DFT results

Formula  Space group  Case  Method  Remark  Result
orthorhombic Ga2Al3P2As3  Imm2, #44  (100) surface plane, 6.0 Å thick film  DFT (PBE)  -  conduction band minimum below the vacuum level 4.9 eV
triclinic MnAlO3  P-1, #2  neutral Al vacancy defect, calculated in a cell of 30 atoms  HSE06 hybrid DFT  doubtful  calculated largest energy gap near the Fermi level 2.035 eV
rhombohedral Mg2AsI  R3m, #160  (11-20) surface plane, 6.7 Å thick film  PW91  -  conduction band minimum below the vacuum level 3.6 eV
monoclinic SnMgO2  P2_1/m, #11  (010) surface plane, 5.3 Å thick film  r2SCAN meta-GGA  -  conduction band minimum below the vacuum level 2.9 eV
SnHfO4  I41md  (110) surface, 4.8 Å film  revPBE  -  conduction band minimum below the vacuum level 5.0 eV
AgCuNiSn  Pmm2  In substituting for Sn (site 2 of 2), 25% In  DFT (PBE)  -  average DOS within approximately ±0.4 eV of the Fermi level 0.439 states/eV per atom
Ge5HfN8  I-4  Sb substituting for Ge (site 2 of 2), 1 in 10  HSEsol  doubtful: the moment doesn't fit the electron count, so bands are partly filled on this k-mesh  calculated largest energy gap near the Fermi level 1.060 eV; calculated gap between the highest occupied and lowest unoccupied levels 0.000 eV; net spin magnetisation per cell 0.750 Bohr magnetons; largest local magnetic moment (spin contribution) 0.124 Bohr magnetons
K2NiAs2  Cmcm  (100) surface, 9.6 Å film  DFT-LDA  -  surface formation energy 0.4 J m-2
monoclinic Zr2MoWO10  Cm, #8  -  DFT (PBEsol)  -  reciprocal of the direction-averaged inverse hole effective mass 1.924 m_e; highest zone-center phonon frequency of the computed cell 975.3 cm-1
orthorhombic In2GaP2As  Imm2, #44  (100) surface plane, 8.3 Å thick film  MACE-MPA-0+D3(BJ) (machine-learned potential)  -  surface formation energy 0.8 J m-2
hexagonal Ge3Si3N8  P-6, #174  In substitutional on Si, 1 of 6 replaced  HSE06+D3(BJ)  doubtful  net spin magnetisation per cell 0.999 Bohr magnetons
trigonal BiSbTe2  P3m1, #156  neutral Sb-on-Te antisite defect (site 5 of 6), 36-site supercell, all Δμ = 0 relative to the elemental phases  PET-MAD-S 1.6 (machine-learned potential)  doubtful: it relaxed to a cell whose proportions differ from the given one's by over 8%  formation energy 0.8 eV